Computed values

* O4 Ru1 Ta1 in Cmmm: Meep, on r²SCAN wire-grid polarizer extinction ratio at 248 nm 20.7 dB, wire-grid transmittance T at λ = 248 nm 53 %